Computed values

r²SCAN+rVV10 gives the reaction Ru(cymene)(chd·H)* + H2 → Ru(chd·H)(H2)* + cymene (with the co-reactant's H-H bond parted) on amorphous HfO2 with 6.7 OH/nm² after O-H* + Ru(cymene)(chd) → O-Ru(cymene)(chd·H)* (in-plane cell area 1.19 nm²) (remark: not checked against measurements; a structure isn't fully relaxed; one patch of a glass that a learned potential made) a ΔEr for forming the adsorbed products from the non-interacting reactants of 0.07 eV, a reaction energy from the separated reactants to the separated products of 0.87 eV, a ΔEr for non-interacting reactants going to non-interacting products, with the surface annealed of 0.36 eV and a by-product desorption energy of 0.80 eV. r²SCAN+rVV10 gives the reaction GaCl3 → GaCl2* + Cl* at a full inhibitor layer of aniline (bound by aniline → C6H6N* + ½ H2; 4.5 per nm²), less one molecule per cell, on bare TiN(100) surface (in-plane cell area 1.78 nm²) (remark: not checked against measurements) a ΔEr for forming the adsorbed products from the non-interacting reactants of -2.46 eV. optB88-vdW//r²SCAN+rVV10 predicts that the reaction N-H* + Hf(MeCp)2Me(OMe) → N-Hf(MeCp)2Me* + MeOH (Hf(MeCp)2Me(OMe) = methoxo(methyl)bis(methylcyclopentadienyl)hafnium) on α-cristobalite SiO2(101) with 4.9 NH2 per nm² (1.63 nm² cell) (remark: not checked against measurements; the gaseous product is hardly bound there; the slab has a lower form; the surface is metastable, as it has a lower form) has a ΔEr for forming the adsorbed products from the non-interacting reactants of 0.09 eV. r²SCAN+rVV10 predicts that the reaction SiH2(NEt2)2 → SiH(NEt2)2* + H* (SiH2(NEt2)2 = bis(diethylamino)silane) at a full inhibitor layer of butanethiol (bound by BuSH → C4H9S* + ½ H2; 5.7 per nm²), less one molecule per cell, on clean Ru(0001) (in-plane cell area 1.57 nm²) (remark: not checked against measurements) has a ΔEr for forming the adsorbed products from the non-interacting reactants of 0.06 eV. RPBE//r²SCAN+rVV10 predicts that the reaction C7H15F3NSi* → CH2* + C6H13F3NSi* at a full inhibitor layer of (dimethylamino)dimethyl(3,3,3-trifluoropropyl)silane (bound by SiMe2(C2H4CF3)(NMe2) → SiC7H15NF3* + ½ H2; 2.0 per nm²) on clean Mo(110) (in-plane cell area 1.54 nm²) (remark: r2SCAN+rVV10 missed its lab check on layers' densities and losses; the products may lie far above their lowest places; the reference surface relaxed to a lower form) has an energy of reaction to the adsorbed products of 0.23 eV. RPBE//r²SCAN+rVV10 gives the reaction C3H4F3S* → C3H4F3* + S* at a full inhibitor layer of CF3C2H4SH (bound by CF3C2H4SH → C3H4SF3* + ½ H2; 6.1 per nm²) on clean Cu(111) (in-plane cell area 1.48 nm²) (remark: r2SCAN+rVV10 missed its lab check on layers' densities and losses; the products may lie far above their lowest places) an energy of reaction to the adsorbed products of 1.43 eV. ωB97M-V//r²SCAN+rVV10 gives the reaction Ru(acac)2(CO)2 → Ru(acac)2(CO)* + CO (Ru(acac)2(CO)2 = bis(acetylacetonato)dicarbonylruthenium) on amorphous Si3N4 with 4.3 NH2 and 4.3 NH per nm² (2.33 nm² cell) (remark: not checked against measurements; its edge-sharing tetrahedra may be unusually reactive; one patch of a glass that a learned potential made; the slab has a lower form) a ΔEr for forming the adsorbed products from the non-interacting reactants of -0.83 eV, a reaction energy from the separated reactants to the separated products of -0.57 eV and a by-product desorption energy of 0.26 eV. rev-vdW-DF2//r²SCAN+rVV10 gives the reaction [C6H5N]H* + SiH2(NEt2)2 → [C6H5N]SiH2(NEt2)* + HNEt2 (SiH2(NEt2)2 = bis(diethylamino)silane) at a full inhibitor layer of aniline (bound by aniline → C6H6N* + ½ H2; 2.7 per nm²) on bare W(110) (1.48 nm² cell) (remark: not checked against measurements) a ΔEr for forming the adsorbed products from the non-interacting reactants of 0.10 eV.